First-principles data

DFT-r2SCAN predicts that Y5Ir2Ag2 (Cmce, orthorhombic) has a ρ × λ (worst axis) of 28.4 ×10⁻¹⁶ Ω m². DFT-r2SCAN gives LaAu3Zn9 (C2/m) a ρ × λ (worst axis) of 17.3 ×10⁻¹⁶ Ω m². DFT-r2SCAN gives Sr2Au3Ga2 (Cmcm, orthorhombic) a ρ × λ (worst axis) of 28.4 ×10⁻¹⁶ Ω m². DFT-r2SCAN gives Y8Ge5As (I-4, tetragonal) a ρ × λ (worst axis) of 39.3 ×10⁻¹⁶ Ω m² and a spin polarization of the current of 39 %. DFT-r2SCAN gives LaPdIn (Pnma, orthorhombic) a ρ × λ (worst axis) of 31.0 ×10⁻¹⁶ Ω m². DFT-r2SCAN predicts that Sc2PdGa8 (P4/mmm) has a ρ × λ (worst axis) of 23.0 ×10⁻¹⁶ Ω m². DFT-r2SCAN gives Ca8Rh2Pd (Cm) a ρ × λ (worst axis) of 33.3 ×10⁻¹⁶ Ω m². DFT-r2SCAN gives ThPt2Si2 (P4/nmm, tetragonal) a ρ × λ (worst axis) of 62.6 ×10⁻¹⁶ Ω m². DFT-r2SCAN gives Pt4GaSi3 (Pm, monoclinic) a ρ × λ (worst axis) of 24.1 ×10⁻¹⁶ Ω m². DFT-r2SCAN gives FeNiSi2 (Cm, monoclinic) a ρ × λ (worst axis) of 85.4 ×10⁻¹⁶ Ω m². DFT-r2SCAN gives Sr2CaAu6 (P6/mmm) a ρ × λ (worst axis) of 26.9 ×10⁻¹⁶ Ω m². DFT-r2SCAN gives CoZn5 (Cmmm) a ρ × λ (worst axis) of 26.5 ×10⁻¹⁶ Ω m². DFT-r2SCAN predicts that RuAuZn (P4/nmm, tetragonal) has a ρ × λ (worst axis) of 33.9 ×10⁻¹⁶ Ω m². DFT-r2SCAN gives Y3ZrN4 (Cmmm, orthorhombic) a ρ × λ (worst axis) of 20.6 ×10⁻¹⁶ Ω m². DFT-r2SCAN gives MnIr2Ga8 (C2/m) a ρ × λ (worst axis) of 65.0 ×10⁻¹⁶ Ω m². DFT-r2SCAN predicts that MgIn6Sn (P4/mmm, tetragonal) has a ρ × λ (worst axis) of 9.24 ×10⁻¹⁶ Ω m².